Calculated properties

With rev-vdW-DF2, we obtain for SiHCl₃* → SiCl₃* + H* on CoSi₂(111), Si-terminated, 6.3 CH₂CHCH₂ nm⁻² precoverage (slab cell with a surface area of 1.12 nm²) (remark: this method missed its lab check on clean surfaces' barriers; the surface itself rearranges; the barrier may be too high, as the path starts above the reactants' lowest state; the layer rearranges into a higher form than its reference, and a lower one may exist; the search may have missed a lower arrangement of the layer; the barrier may be too low, as DFT didn't follow the whole path) an Ea from the adsorbed reactant of 2.17 eV.
With LDA on r2SCAN+rVV10 geometries, we obtain for a tetragonal P4mm PbZr₀.₅Ti₀.₅O₃(001) ferroelectric capacitor with Ni(001) electrodes under short-circuit boundary conditions (film thickness 17 cation planes ending in (Zr,Ti)O₂, alloy treated as ordered, fcc Ni matched to the film, single-domain model with abrupt interfaces) (remark: not checked against measurements; carriers spilled into the film in r2SCAN+rVV10, so barriers and fields reflect a pinned band edge, not the interface) an out-of-plane electric field in the film (negative when opposite to the polarization) of -4.2 MV/cm.
Calculations on a C atom (in CHF2; bonded to H and 2 F, and to N of the surface) of reacted CF2 (turned into CHF2 (with H from the slab, on N)) on NH₂- and H-passivated Si(100)-2×1 (one of each per dimer, NH₂ lining one side of the row and H the other) (surface coverage 0.85 nm⁻²) with HSE06 ΔSCF on r2SCAN+rVV10 geometries (remark: other products may be lower; less sure, as electrons probably drifted into a level that the hole pulls down) yield a C 1s core ionization energy (relative to the vacuum level of the surface with no adsorbate, calibrated using one experimental peak) of 294.72 eV.
With RPBE, we obtain for carbon at the Σ11 (332)[11̄0] symmetric tilt boundary of body-centered cubic W (0.94 nm² per solute atom) (remark: only its sign in r2SCAN was checked against measurements) a Δ(2γ_int) per solute atom in the Rice-Wang model, solute in the as-cleaved position (negative = embrittling) of 0.65 eV.
Calculations on a Ga atom (with a share of the trapped electrons; neighbours O at 1.84, 1.92 and 1.93 Å; nearest metal In at 2.60 Å; 3.58 Å from the defect) at interstitial H (charge -1; as a hydroxyl; nearest metals Ga at 2.4 Å, Ga at 2.5 Å, Ga at 2.6 Å, Ga at 2.6 Å and In at 2.8 Å) in amorphous indium gallium oxide with an atomic In:Ga ratio of 1:2 with LAK on r2SCAN geometries (remark: such values missed their lab check; a learned potential made the glass; metals trap two of the electrons, and in HSE06 such forms are almost never as stable as charge +1; includes a lasting rearrangement of the glass) yield a ⁷¹Ga quadrupolar coupling constant C_Q of -22.9 MHz and an asymmetry ηQ of the quadrupole coupling tensor of 0.32.
With PBE0-D3(BJ) on r2SCAN+rVV10 geometries, we obtain for one N2 molecule in Si-rich a-SiN:H with 13 at.% H (Si₅₂N₅₆H₁₆ model) (at one cell's bottleneck, in a ring of 8 Si and 6 N atoms, centred 1.22 Å from the nearest atom of the undisturbed glass, closest contact N to H 2.03 Å) (remark: not checked against measurements; the glass is a bond-switching model; for the intact gas, which may also react with the glass) an activation energy for permeation, from the gas phase to the top of the easiest path through the glass of 3.03 eV and an energy barrier for diffusion along the easiest path through the glass (highest point minus lowest-energy site) of 3.07 eV.
With ωB97X-D3(BJ), we obtain for the activated complex in the gas-phase protolytic reaction Ti(CH₃)Cl₃ + (CH₃)₃CNH₂ → Ti((CH₃)₃CNH)Cl₃ + CH₄ (along the singlet reaction coordinate) a breaking titanium–carbon bond distance of 2.36 Å, a Mayer bond order of the scissile titanium–carbon bond of 0.66, a breaking hydrogen–nitrogen bond distance of 1.29 Å, a Mayer bond order of the scissile hydrogen–nitrogen bond of 0.34, a forming Ti–N bond length of 1.99 Å and a Mayer bond order of the forming Ti-N bond of 0.74.
With PBEsol ΔSCF on HSE06 geometries, we obtain for an O atom (bonded to 1 H at 1.00 Å, 1 Ga at 1.88 Å and 1 In at 2.12 Å; bonded to the added H; 2.5 Å into the amorphous InGa3Zn2O8 from the interface) at a Ga vacancy with added 2 H (charge -1; 2.9 Å into the amorphous InGa3Zn2O8 from the interface) in a stack of amorphous InGa₃Zn₂O₈ capped with amorphous HfO₂ (remark: atoms' shifts narrowly missed their lab check; one small model of the interface; includes a wider rearrangement of the stack) an EB − ⟨EB⟩ for O 1s (average taken inside the amorphous InGa₃Zn₂O₈ without the defect) of 0.71 eV, an initial-state contribution to the O 1s core-level shift relative to the mean line position inside defect-free amorphous InGa₃Zn₂O₈ of 0.15 eV and a screening contribution to the O 1s binding-energy shift with respect to the average inside the a-InGa₃Zn₂O₈ without the defect of 0.56 eV.
With harmonic transition-state theory on r2SCAN+rVV10//rev-vdW-DF2, we obtain for Mo((CH₃)₃CN)2Cl₂* → Mo((CH₃)₃CN)Cl₂* + (CH₃)₃CN* on Mo(110) with 11.4 O nm⁻² preadsorbed (slab cell with a surface area of 1.75 nm²) (remark: the same calculation in rev-vdW-DF2 missed its lab check on clean surfaces' barriers; the layer has a lower arrangement that the search missed; the layer rearranges into a higher form than its reference, and a lower one may exist; may be too fast, as any rise to the separated fragments isn't counted) a base-10 logarithm of the reaction probability per incident gas molecule at 300 °C, if not blocked by the layer of 0.0.
With r²SCAN, we obtain for Tl-doped 4H-SiC (P6₃mc, 1.56% of Si sites substituted, 7.6×10²⁰ cm⁻³) (ordered array of neutral impurities on hexagonal (h) sites, 4 nearest-neighbor C, pure host's r2SCAN lattice, local symmetry 3m, spin-orbit coupling neglected) (remark: not checked against measurements; another form is close in energy, and other methods may prefer it; its carriers are neither clearly free nor bound; the valence band edge is ill-defined) a ΔE_VBM (doped − undoped, lowest sublevel, maj. spin) of -0.208 eV, a spectral weight carried by the lowest level split from the top of the valence band, for majority spin of 37 %, a ΔE on doping, 2nd-lowest split VBM level (majority spin) of 0.132 eV and a 2nd-lowest Ev sublevel spectral weight (majority spin) of 59 %.
Calculations on an aluminum–hydrogen defect pair (Al_{Ti}–Hᵢ) in tetragonal SrTiO₃ (space group I4/mcm, No. 140) (charge +1, spin 1/2, about C1 symmetry, nucleus: Sr with 1 H at 2.44 Å and 11 O at 2.54 to 2.87 Å, 2.85 Å from the atom with the most spin) with r2SCAN on HSE06 geometries (remark: some of the distortion may be the host's own; the isotropic part lacks core polarization) yield an a_iso(⁸⁷Sr) of 5.04 MHz and a dipolar hyperfine coupling constant T of ⁸⁷Sr (A∥ = a_iso + 2T) of 0.29 MHz.
Calculations on an O atom (bonded to 2 In and 2 Zn; 2.73 Å from the defect) at an O vacancy (charge +2; the missing O was bonded to 2 In and 2 Zn; nearest metals In at 2.3 Å, In at 2.5 Å, Zn at 2.5 Å, Zn at 2.7 Å and Zn at 2.8 Å) in amorphous 5:1:3 indium-gallium-zinc oxide with HSE06 on r2SCAN geometries (remark: such values missed their lab check; a learned potential made the glass; includes a lasting rearrangement of the glass) yield a nuclear quadrupole coupling constant C_Q of ¹⁷O of -3.67 MHz.
Calculations on a fluorine–vacancy defect pair (FO–VO) in hafnon (HfSiO₄) (charge 0, spin 1/2, about Cs symmetry, nucleus: O with 1 Si at 1.63 Å and 2 Hf at 2.12 to 2.25 Å, 3.03 Å from the atom with the most spin, mean of 2 alike) with PBEsol on HSE06 geometries (remark: this charge is never the stable one) yield an isotropic ¹⁷O hyperfine constant A_iso of -26.8 MHz, an electron–nuclear dipolar coupling constant T for ¹⁷O (A∥ = A_iso + 2T) of -5.88 MHz and a local spin population from Voronoi analysis of 0.053 electrons.
Calculations on O₂* → 2 O* over dmpd-covered Ru(101̄5) at a dmpd density of 1.2 nm⁻² (1.69 nm² cell, dmpd: 2,4-dimethylpentadienyl) with r2SCAN+rVV10//rev-vdW-DF2 (remark: not checked against measurements; an adsorbed state may be short-lived; it may split as it lands) yield an energy change of the surface reaction, each species adsorbed on its own of -3.81 eV.
With optB88-vdW//rev-vdW-DF2, we obtain for the reaction Rh(hfac)(CO)2* → Rh(CF3C(O)CC(CF3)O)(CO)2* + H* on Rh(211) precovered with 5.6 CO per nm² (1.78 nm² cell, hfac: hexafluoroacetylacetonate) (remark: the same calculation in rev-vdW-DF2 missed its lab check on clean surfaces' barriers; it binds differently on the clean surface) a change in apparent activation energy relative to the clean surface, both measured from the gas phase of 1.11 eV.
Calculations on a sulfur–vacancy defect pair (SO–VO) in monoclinic HfO₂ (on O bonded to 3 Hf at 2.08 Å on average and O bonded to 3 Hf at 2.08 Å on average, magnetization 1 μB per cell at charge +3 and 0 μB per cell at charge +2, not the lowest-energy form at charge +2) with HSE06 (remark: it has rearranged away from the named sites; one charge is never the lowest (negative U)) yield a ΔQ (+3/+2) of 2.92 amu^½ Å and a maximum displacement of any atom between the q = +3 and q = +2 geometries of 0.25 Å.
Calculations on a lone sodium (Na) atom on free-standing pristine monolayer 1H-WSe₂, lattice stretched 2% in both in-plane directions with r2SCAN+rVV10 (remark: not checked against measurements) yield a penetration barrier through the sheet from the landing site of 5.03 eV.
Calculations on substitutional scandium on the lanthanum site (ScLa) in hexagonal La₂O₃ (charge -1, spin 1/2, about Cs symmetry, nucleus: Sc with 4 O at 2.00 to 2.02 Å, part of the defect, 3.52 Å from the atom with the most spin) with r2SCAN on HSE06 geometries (remark: transition-metal guests' couplings missed their lab check; the cell is far too small for this state) yield a Fermi contact hyperfine coupling of ⁴⁵Sc of 10.8 MHz and a b(⁴⁵Sc) (where A∥ = a + 2b) of -0.60 MHz.
Calculations on iridium thermal ALD on the Ir(211) surface by alternating Ir(CH₂CHCH₂)₃ and N₂H₄ pulses (doses: 10 Pa for 2 s then 100 Pa for 10 s, with 5 s purges) with a mean-field microkinetic model on optB88-vdW//rev-vdW-DF2 (worse than guessing on published processes) (remark: this model missed its lab check; every site acts as a step edge in the model; the precursor already loosens a ligand as it lands; the model has no sink for the precursor's carbon, so any that stays limits growth; self-limited growth, with solid C favoured; not yet steady; growth that counts as self-limited may still rise with the dose) yield a net Ir growth per cycle at 100 °C of 9.2 atoms/nm².
Calculations on Alᵢ migration in zinc-blende ZnS (space group F4̄3m, No. 216) (path: the lowest for long-range travel, charge +1) with HSE06 (remark: a rival form or path lies close; not checked against measurements) yield a ΔVm (> 0 if the migration barrier rises under compression) of 6.5 Å³, a rate of change of the diffusion barrier with equibiaxial tensile strain in the (001) plane, lowest value over orientations of -28 meV/%, a rate of change of the diffusion barrier with equibiaxial tensile strain in the (001) plane, highest value over orientations of -19 meV/%, a min. dE_m/dε over orientations (uniaxial stress ∥ [110], tensile ε > 0) of -61 meV/% and a largest (most positive) strain coefficient of the migration energy among orientations, under uniaxial tension along [110] of 42 meV/%.
With r2SCAN on HSE06 geometries, we obtain for a chlorine–lanthanum defect pair (ClO–LaAl) in corundum (Al₂O₃) (charge 0, spin 1/2, about C1 symmetry, nucleus: O with 4 Al at 1.86 to 2.09 Å and 1 La at 2.81 Å, 2.81 Å from the atom with the most spin) (remark: this charge is never the stable one; in a test radical the isotropic part was over 25% off the all-electron value) an isotropic ¹⁷O hyperfine constant A_iso of -63.0 MHz and an electron–nuclear dipolar coupling constant T for ¹⁷O (A∥ = A_iso + 2T) of -3.19 MHz.
Calculations on perovskite BaTiO₃ with 1 La_Ba and 1 Na_Ba substitutions in 8 formula units (lowest-energy configuration found, zero stress, space group Cm, pseudocubic axes with a ≤ b ≤ c) with LDA (remark: not checked against measurements; includes local shifts around the defects) yield an average Ti polar off-centering along a of 0.041 Å, an average Ti polar off-centering along b of 0.071 Å and a site-averaged Ti polar displacement δc of 0.071 Å.
Calculations on the reaction Ti(CH3)(Cp)* → Ti(Cp)* + CH3* on Si/Ti-terminated Ti5Si3(0001) with rev-vdW-DF2 (remark: the program warned about an electronic state) yield a Ti-C separation at the saddle point for the dissociating bond of 2.62 Å, a modulus of the imaginary harmonic frequency of the transition structure on a rigid slab of 97 cm^-1, a net charge on the adsorbate at the saddle point (Bader partitioning) of 0.08 e and a ZPE correction to the forward barrier of 0.07 eV.
With r2SCAN + T-matrix and Boltzmann transport, we obtain for substitutional lithium on the indium site (LiIn) in bixbyite In₂O₃ (In site (C2), charge +1, total moment 1 μB, without free-carrier scattering) (remark: this method missed its lab check on dopants that give free carriers; the defect's scattering is probably a little low; leaves out scattering by the defect's spin or reorientation; rough, as an atom is too loosely held to be harmonic) a lattice thermal conductivity at 300 K for a defect concentration of 1 × 10¹⁷ cm⁻³ of 13.4 W/m·K, a κph (T = 300 K, n_def = 1 × 10¹⁸ cm⁻³) of 13.4 W/m·K, a κph (T = 300 K, n_def = 1 × 10¹⁹ cm⁻³) of 12.8 W/m·K and a lattice contribution to the thermal conductivity at 300 K with 1 × 10²⁰ defects per cm³ of 9.65 W/m·K.